First-principles data

Compound  Symmetry  System  Theory  Third-order force as a percentage of the second-order force for classical thermal displacements  Four-phonon percentage of the total scattering rate of heat-carrying phonons  Tunnelling contribution as a percentage of thermal conductivity
tritin tetroxide  P42/mbc  at 300 kelvin  r2SCAN  17  8  5
Ga3LaO7Sr  Cmm2  at 300 kelvin  r2SCAN  17  25  38
In2SeSn  I-42d  at 300 kelvin  r²SCAN+rVV10  21  20  3
Li2O8W2Zn  P-1  at 300 kelvin  r2SCAN  15  12  13
CoSnS  P21/c  at 600 K  r2SCAN  22  4  3
ordered Mg2Sn0.5Si0.5  R-3m  at 300 kelvin  r2SCAN  21  5  3
ordered W0.75Mo0.25Se2  P-6m2  at 600 kelvin  r²SCAN+rVV10  18  4  0.00
La2MgS4  Pnma  at 600 kelvin  r²SCAN+rVV10  28  13  18
CsAc3F10  Fm-3m  at 300 K  r2SCAN  21  22  30
Ba2Mg2As2O  P63/mmc  at 600 K  r²SCAN+rVV10  25  15  6
gamma-sodium metaaluminate  -  at 600 kelvin  r2SCAN  23  24  34
ordered Ga0.5Al0.5N  P3m1  at 300 kelvin  r2SCAN  13  3  0.00
ordered BeTe0.5Se0.5  I-42d  at 300 kelvin  r2SCAN  16  6  0.00
Na2MnSiO4  Pc  at 300 K  r²SCAN+U  17  12  8
Pt2Te3  R-3m  at 300 kelvin  r²SCAN+rVV10  18  7  1
BiGa2Se4  P4/nnc  at 300 kelvin  r²SCAN+rVV10  17  7  4
CoMn2O6  C2/m  at 300 kelvin  r²SCAN+U+rVV10  12  4  0.00
ordered W0.75Mo0.25Te0.5Se1.5  P-6m2  at 600 kelvin  r²SCAN+rVV10  18  5  0.00
ordered Ge0.5Si0.5  P-3m1  at 600 kelvin  r2SCAN  20  14  0.00
CoNOZn  P4/nmm  at 600 kelvin  r2SCAN  28  18  4
Zr2Pt2AlBi  I-42d  at 300 K  r2SCAN  13  3  1
diamond cubic Si  Fd-3m  at 300 K  r2SCAN  14  7  1
B2CaRh2  Fddd  at 600 kelvin  r2SCAN  21  8  5
copper(II) hexafluorozirconate  P-1  at 300 kelvin  r2SCAN  22  17  21